Calculated properties

Formula  Space group  System  Functional  Largest single-atom E_kin excluding the struck atom, following a recoil of 11.9 eV [eV]  Largest single-atom E_kin excluding the struck atom, following a recoil of 14.3 eV [eV]  Largest single-atom E_kin excluding the struck atom, following a recoil of 17.2 eV [eV]  Largest single-atom E_kin excluding the struck atom, following a recoil of 20.6 eV [eV]  Largest single-atom E_kin excluding the struck atom, following a recoil of 22.6 eV [eV]  Largest single-atom E_kin excluding the struck atom, following a recoil of 24.8 eV [eV]
silicon carbide (SiC)  P63mc  C PKA, 4H polytype, on one of the polytype's inequivalent sites, bonded to 4 Si, 192-atom cell at 0 K, kicked about 3° off the line of one of its bonds, away from that neighbour, 68° from pointing at a bonded neighbour, 112° from the c axis, on a line that passes 1.6 Å from the Si atom 3.2 Å ahead  r2SCAN molecular dynamics  2.4  2.1  3.1  2.1  0.8  2.0